Computed values

According to HSE06, orthorhombic PtSrAs (Fdd2, no. 43) has an electronic density of states near the Fermi level (within about 0.4 eV) of 0.326 states/eV per atom.
According to LDA, Hf3TaIn8 (I4/mmm) has an electronic density of states near the Fermi level (within about 0.4 eV) of 0.606 states/eV per atom.
At the PBEsol level, monoclinic MnAgO2 (P2/c, no. 13) shows an electronic density of states near the Fermi level (within about 0.4 eV) of 0.402 states/eV per atom, a highest Γ-point phonon frequency of the simulation cell of 665.5 cm⁻¹ and a maximum local spin moment of 2.377 Bohr magnetons.
According to HSE06, AlB2-type Ga2Ba has an electronic density of states near the Fermi level (within about 0.4 eV) of 0.445 states/eV per atom.
At the r2SCAN level, cubic Ti2MgO4 (Fd-3m, no. 227) (+3% biaxial strain in the (110) plane, other dimensions held) shows an electronic density of states near the Fermi level (within about 0.4 eV) of 0.659 states/eV per atom, an E_strain of 23.85 meV atom⁻¹ and an average of the two in-plane principal stresses (tension taken as positive) of 11.08 GPa.
According to LDA, trigonal SnPb5S5Te (P3m1, no. 156) (-3% biaxial strain in the (11-20) plane) has an electronic density of states near the Fermi level (within about 0.4 eV) of 0.087 states/eV per atom.
At the HSE12s+SOC level, triclinic W8TiTa (P-1, no. 2) shows an electronic density of states near the Fermi level (within about 0.4 eV) of 0.422 states/eV per atom and a ΔH_mix relative to TiW4 (C2/m) and TaW4 (C2/m) of 1.782 meV atom⁻¹.
According to r2SCAN-L, trigonal Mo3TiSi2C6 (P3m1, no. 156) has an electronic density of states near the Fermi level (within about 0.4 eV) of 0.445 states/eV per atom.
At the LDA level, tetragonal WCr3Sb8 (P422, no. 89) (-2.4% biaxial strain in the (110) plane) shows an electronic density of states near the Fermi level (within about 0.4 eV) of 0.728 states/eV per atom, a spin polarization around the Fermi energy of 22.56 % and a maximum local spin moment of 2.694 Bohr magnetons.
At the optB88-vdW level, rhombohedral NiPd (R-3m, no. 166) shows an electronic density of states near the Fermi level (within about 0.4 eV) of 1.496 states/eV per atom, a spin polarization around the Fermi energy of -62.43 % and a maximum local spin moment of 0.819 Bohr magnetons.
At the HSE06 level, Pd9AlIn2 (Immm) (+2.4% biaxial strain in the (001) plane, other dimensions held) shows an electronic density of states near the Fermi level (within about 0.4 eV) of 0.291 states/eV per atom, an E_strain of 17.57 meV atom⁻¹ and an average of the two in-plane principal stresses (tension taken as positive) of 6.976 GPa.
At the PBEsol level, tetragonal ZnNiLa2B (P4/mmm, no. 123) shows an electronic density of states near the Fermi level (within about 0.4 eV) of 0.849 states/eV per atom and a highest Γ-point phonon frequency of the simulation cell of 744.9 cm⁻¹.